First-principles data

Compound, Symmetry, System, Theory, Remark, Volume [Å^3/atom]
SrBi2Al2O7, R32, -, MACE-MPA-0 (machine-learned potential), -, 17.4
Sr2Mg2HfScPt4, C222, -, MACE-MPA-0 (machine-learned potential), -, 23.1
Hf2PtPd, Amm2, -, HSE, -, 18.6
GaAlB2P4, Pm, -0.8% biaxial strain in the (100) plane, DFT-LDA, -, 15.2
Sb3GaSe2S2Te2, Cm, -, PET-OMAD-S+D3(BJ) (machine-learned potential), -, 25.0
Sn2As2Te5, P-3m1, -1% biaxial strain in the (0001) plane, DFT-LDA, -, 28.3
CsRb2WO3F3, R3, -, GGA-PBEsol, -, 19.4
Ba2PtGa, R3m, -, HSE, -, 39.1
PtCu4, I4/m, -, BEEF-vdW, -, 13.1
SrVO2, R-3m, -, HSEsol, not the ground state, 12.5
Cr10MnCu, C2/m, -, SevenNet-l3i5 (machine-learned potential), -, 11.5
FeNi2Te4, C2/m, at 10 GPa, GGA-PBEsol, -, 17.7
Sr6ZrO8, Fm-3m, -, r²SCAN, -, 17.4
Pb4SiGe3, P3m1, -, r²SCAN, -, 31.3
Pd5Ag2Cu, I4/mmm, -, EAM (force field), -, 14.9
Mg3ZnO4, R-3m, -0.5% uniaxial strain along [0001], rigid-ion Morse (force field), -, 9.4